Simulation summary

OH⁻-mediated Ge–Si bond scission in the SiGe model cluster Ge(OH)2F-SiH3 in water, associative alternative to the lowest reaction path identified, at 1 M etchant with 3 more explicit waters by ωB97M-V/C-PCM//B3LYP-D4 (remark: this method missed its lab check; ωB97M-V's barriers for Ge and SiGe are far above those from measured etch rates) => Gibbs free energy barrier at 25 °C (largest rise from the reactants or any preceding minimum) 110.9 kJ mol⁻¹
aqueous oxidation of the Ge-Ge bond of GeH3-GeH3 (a cluster model of germanium) by HO2⁻, 3 extra explicit waters, c(etchant) = 1 mol/L, oxidation in one step by ωB97M-V/C-PCM//B3LYP-D4 (remark: this method missed its lab check; probably too high, as this functional overestimates saddles with a long O-O bond; ωB97M-V's barriers for Ge and SiGe are far above those from measured etch rates) => Gibbs free energy barrier at 25 °C (largest rise from the reactants or any preceding minimum) 114.0 kJ mol⁻¹, log10 of the Eyring rate constant per bond (s⁻¹) at 25 °C and 1 M etchant -7.2
oxidation of a model Si(100) site by HO2⁻ in water (Si-Si bond of SiH(OH)-Si, edge of a Si10 cage with H caps), 3 additional explicit water molecules, 1 M etchant, stepwise oxidation by ωB97M-V/C-PCM//B3LYP-D4 (remark: this method missed its lab check) => Gibbs free energy barrier at 25 °C (largest rise from the reactants or any preceding minimum) 36.3 kJ mol⁻¹, log10 of the Eyring rate constant per bond (s⁻¹) at 25 °C and 1 M etchant 6.4
aqueous cleavage of the Ge-Si bond of Ge(OSiH3)3-SiH3 (a cluster model of SiGe under its native oxide) by water, microsolvated by 3 additional waters, in pure water, direct adduct-free channel by LC-ωPBE-D3(BJ)/SMD//B3LYP-D4 (remark: this method missed its lab check; ωB97M-V's barriers for Ge and SiGe are far above those from measured etch rates) => Gibbs free energy barrier at 25 °C (largest rise from the reactants or any preceding minimum) 187.8 kJ mol⁻¹, base-10 logarithm of the per-bond Eyring rate (s⁻¹) in neat water at 25 °C -20.1
W-O bond breaking by H2O in the water-solvated WO2(OH)-OWO2OH cluster model of WO3, hydrolysis pathway, in pure water, 3 extra water molecules treated explicitly by ωB97M-V/SMD//B3LYP-D4 (remark: this method missed its lab check; the metal has fewer neighbors than in many solids, so may react far more easily than its film; the metal may hold too few waters; ωB97M-V's barriers on metals are below measured ones; forms with a further bridge, which can be much lower, were left out) => Gibbs free energy barrier at 25 °C (largest rise from the reactants or any preceding minimum) 52.1 kJ mol⁻¹, base-10 logarithm of the per-bond Eyring rate (s⁻¹) in neat water at 25 °C 3.7
the aqueous cleavage of the Si-Cl bond of Si(SiH3)3-Cl (a cluster model of silicon after a halogen's etch) by HF, 3 further explicit waters, etchant at 1 mol/L, associative path by LC-ωPBE-D3(BJ)/SMD//B3LYP-D4 (remark: this method missed its lab check; rough, as its top isn't a saddle; a lower path may exist) => Gibbs free energy barrier at 25 °C (largest rise from the reactants or any preceding minimum) 67.9 kJ mol⁻¹, log10 of the Eyring rate constant per bond (s⁻¹) at 25 °C and 1 M etchant 0.9
the aqueous cleavage of the Ge-Sn bond of GeH2(OH)-SnH3 (a cluster model of GeSn) by HF2⁻, 3 further explicit waters, etchant at 1 mol/L, direct path with no adduct by r2SCAN-D4/SMD//B3LYP-D4 (remark: this method missed its lab check) => Gibbs free energy barrier at 25 °C (largest rise from the reactants or any preceding minimum) 95.5 kJ mol⁻¹, log10 of the Eyring rate constant per bond (s⁻¹) at 25 °C and 1 M etchant -3.9
aqueous cleavage of the Si-N bond of Si(OH)-NH at a corner of the cage Si4(NH)6, whose other corners bear H (a cluster model of silicon nitride) by water, microsolvated by 3 additional waters, in pure water, direct adduct-free channel by LC-ωPBE-D3(BJ)/SMD//B3LYP-D4 (remark: this method missed its lab check; ωB97M-V's Si-N barriers are far below those from measured etch rates) => Gibbs free energy barrier at 25 °C (largest rise from the reactants or any preceding minimum) 55.2 kJ mol⁻¹, base-10 logarithm of the per-bond Eyring rate (s⁻¹) in neat water at 25 °C 3.1
the aqueous oxidation of the Si-Sn bond of SiF3-SnH3 (a cluster model of SiGeSn) by HO2⁻, 3 further explicit waters, etchant at 1 mol/L, a second alternative to the lowest path found, multistep oxidation by r2SCAN-D4/SMD//B3LYP-D4 (remark: this method missed its lab check; rough, as a constrained structure stands in for a saddle) => Gibbs free energy barrier at 25 °C (largest rise from the reactants or any preceding minimum) 29.4 kJ mol⁻¹
NH3-induced splitting of the Si–N bond in a water-solvated silicon nitride cluster (Si(NH2)2(OH)-NHSiH3), extra explicit waters: 3, etchant: 1 M, mechanism: associative by r2SCAN-D4/SMD//B3LYP-D4 (remark: this method missed its lab check; ωB97M-V's Si-N barriers are far below those from measured etch rates) => Gibbs free energy barrier at 25 °C (largest rise from the reactants or any preceding minimum) 78.9 kJ mol⁻¹, log10 of the Eyring rate constant per bond (s⁻¹) at 25 °C and 1 M etchant -1.0
wet-etch step in which aqueous F⁻ breaks the Si-Ge bond of the SiGe cluster model Si(GeH3)2F-GeH3, extra explicit waters: 3, etchant: 1 M, mechanism: associative by LC-ωPBE-D3(BJ)/SMD//B3LYP-D4 (remark: this method missed its lab check; ωB97M-V's barriers for Ge and SiGe are far above those from measured etch rates) => Gibbs free energy barrier at 25 °C (largest rise from the reactants or any preceding minimum) 74.0 kJ mol⁻¹, log10 of the Eyring rate constant per bond (s⁻¹) at 25 °C and 1 M etchant -0.2
Si-O bond breaking by H2O in the water-solvated Si(OH)3-OSiH3 cluster model of SiO2, 1 further explicit water, in pure water, associative path by r2SCAN-D4/SMD//B3LYP-D4 (remark: this method missed its lab check) => Gibbs free energy barrier at 25 °C (largest rise from the reactants or any preceding minimum) 100.1 kJ mol⁻¹, base-10 logarithm of the per-bond Eyring rate (s⁻¹) in neat water at 25 °C -4.7
the aqueous oxidation of the Si-Ge bond of SiH-Ge at a corner of a ten-atom cage cut from silicon and capped with H, as on a (111) face, with Si elsewhere (a cluster model of SiGe) by H2O2, 3 further explicit waters, etchant at 1 mol/L, an alternative to the lowest path found, one-step oxidation by PBE0-D3(BJ)/SMD//B3LYP-D4 (remark: this method missed its lab check; ωB97M-V's barriers for Ge and SiGe are far above those from measured etch rates) => Gibbs free energy barrier at 25 °C (largest rise from the reactants or any preceding minimum) 123.0 kJ mol⁻¹
the aqueous oxidation of the Si-H bond of Si(OSiH3)2(SiH3)-H (a cluster model of silicon's native oxide) by H2O2, 3 further explicit waters, etchant at 1 mol/L, multistep oxidation by LC-ωPBE-D3(BJ)/SMD//B3LYP-D4 (remark: this method missed its lab check) => Gibbs free energy barrier at 25 °C (largest rise from the reactants or any preceding minimum) 132.3 kJ mol⁻¹, log10 of the Eyring rate constant per bond (s⁻¹) at 25 °C and 1 M etchant -10.4
wet-etch step in which aqueous OH⁻ cleaves SiCl2(OH)-Cl at the Si-Cl bond, extra explicit waters: 3, etchant: 1 M, mechanism: direct (no adduct), path: alternative to the lowest found by PBE0-D3(BJ)/SMD//B3LYP-D4 (remark: this method missed its lab check) => Gibbs free energy barrier at 25 °C (largest rise from the reactants or any preceding minimum) 70.6 kJ mol⁻¹
hydrolytic B-O cleavage of BF2-OSi(OH)3 (a cluster representing borosilicate glass) by aqueous acid (H3O⁺), associative alternative to the lowest reaction path identified, at 1 M etchant with 3 more explicit waters by r2SCAN-D4/SMD//B3LYP-D4 (remark: this method missed its lab check; probably too high, as the hydronium must stay beside the bond) => Gibbs free energy barrier at 25 °C (largest rise from the reactants or any preceding minimum) 45.3 kJ mol⁻¹
reaction of HF with NbO(OH)2–ONbO(OH)2 (model compound for Nb2O5) that cleaves the Nb–O linkage in aqueous solution, 3 added explicit waters, c(etchant) = 1 mol/L, via initial addition of the new group to the metal by r2SCAN-D4/SMD//B3LYP-D4 (remark: this method missed its lab check; a lower path may exist; the metal has fewer neighbors than in many solids, so may react far more easily than its film; the metal may hold too few waters; ωB97M-V's barriers on metals are below measured ones; forms with a further bridge, which can be much lower, were left out) => Δ‡G at 25 °C (greatest increase from the reactants or any preceding local minimum, counting those off the path) 68.5 kJ mol⁻¹, log10 of the Eyring rate constant per bond (s⁻¹) at 25 °C and 1 M etchant 0.8
acid-assisted (H3O⁺) Si–N bond breaking by H2O at Si(NH2)2-NH in the Si3N4 model ring Si(NH2)2NH(SiH2NH)2 in aqueous medium, associative alternative to the lowest reaction path identified, at 1 M etchant with 3 more explicit waters by PBE0-D3(BJ)/SMD//B3LYP-D4 (remark: this method missed its lab check; ωB97M-V's Si-N barriers are far below those from measured etch rates) => Gibbs free energy barrier at 25 °C (largest rise from the reactants or any preceding minimum) 36.0 kJ mol⁻¹
aqueous oxidation of the Si-H bond of Si(OSiH3)3-H (a cluster model of silicon's native oxide) by H2O2 with H3O⁺, +3 explicit H2O, [preassociated etchant] = 1 M, stepwise oxidation by ωB97M-V/SMD//B3LYP-D4 (remark: this method missed its lab check) => Gibbs free energy barrier at 25 °C (largest rise from the reactants or any preceding minimum) 122.7 kJ mol⁻¹, lg(k/s⁻¹) per bond from Eyring theory at 25 °C and c(preassociated etchant) = 1 mol/L -8.7
Si-Cl bond cleavage in SiH2(SiH3)-Cl (cluster model of halogen-etched Si) by aqueous OH⁻, 3 extra explicit H2O, [etchant] = 1 M, direct route, no adduct by ωB97M-V/C-PCM//B3LYP-D4 (remark: this method missed its lab check; rough, as its top isn't a saddle) => Gibbs free energy barrier at 25 °C (largest rise from the reactants or any preceding minimum) 33.6 kJ mol⁻¹, log10 of the Eyring rate constant per bond (s⁻¹) at 25 °C and 1 M etchant 6.9
Y-O bond scission in Y(OH)2(H2O)-OSi(OH)3 (Y silicate cluster model) by H2O2 in water without O-O bond cleavage, 3 additional explicit waters, etchant concentration 1 mol L⁻¹, via initial coordination of the entering ligand to the metal, not the lowest route located by ωB97M-V/C-PCM//B3LYP-D4 (remark: this method missed its lab check; the metal has fewer neighbors than in many solids, so may react far more easily than its film; the metal may hold too few waters; ωB97M-V's barriers on metals are below measured ones; forms with a further bridge, which can be much lower, were left out) => Gibbs free energy barrier at 25 °C (largest rise from the reactants or any preceding minimum) 61.5 kJ mol⁻¹
the aqueous oxidation of the Ge-H bond of GeH(GeH3)2-H (a cluster model of germanium) by H2O2, 6 further explicit waters, etchant at 1 mol/L, one-step oxidation by ωB97M-V/C-PCM//B3LYP-D4 (remark: this method missed its lab check; B3LYP-D4 and ωB97M-V disagree, so the saddle may be misplaced; probably too high, as this functional overestimates saddles with a long O-O bond; ωB97M-V's barriers for Ge and SiGe are far above those from measured etch rates) => Gibbs free energy barrier at 25 °C (largest rise from the reactants or any preceding minimum) 181.4 kJ mol⁻¹, log10 of the Eyring rate constant per bond (s⁻¹) at 25 °C and 1 M etchant -19.0
Si–N bond cleavage in SiH(OH)2-NHSiH3 (silicon nitride cluster model) via acid hydrolysis with aqueous H3O⁺, extra explicit waters: 3, etchant: 1 M, mechanism: associative by PBE0-D3(BJ)/SMD//B3LYP-D4 (remark: this method missed its lab check; the vibrations don't confirm a saddle; ωB97M-V's Si-N barriers are far below those from measured etch rates) => Gibbs free energy barrier at 25 °C (largest rise from the reactants or any preceding minimum) 41.8 kJ mol⁻¹, log10 of the Eyring rate constant per bond (s⁻¹) at 25 °C and 1 M etchant 5.5
the aqueous oxidation of the Si-Si bond of SiH(OH)-SiH2 in the ring SiH(OH)(SiH2)4 (a cluster model of amorphous silicon) by peracetic acid, 3 further explicit waters, etchant at 1 mol/L, multistep oxidation by LC-ωPBE-D3(BJ)/SMD//B3LYP-D4 (remark: this method missed its lab check) => Gibbs free energy barrier at 25 °C (largest rise from the reactants or any preceding minimum) 93.5 kJ mol⁻¹, log10 of the Eyring rate constant per bond (s⁻¹) at 25 °C and 1 M etchant -3.6